DFT results

| Crystal | Space group | Method | Formation energy [eV per atom] |
|---|---|---|---|
| CaMn2GeN4 | Cmmm | r2SCAN | -0.52 |
| Cu7MgRh6O14 | P-1 | r2SCAN | -0.96 |
| Ca4NiO5 | Pmc21 | HSE06 | -2.65 |
| SrFeSi2O6 | Pbca | r²SCAN+U | -2.91 |
| CuWO3 | P4mm | r2SCAN | -1.75 |
| La2V2Ge3 | C2/m | r2SCAN | -0.67 |
| Ca7Ni20H23 | Cmmm | r2SCAN | -0.34 |
| Cr2SiO6 | P42/mnm | HSE06 | -2.15 |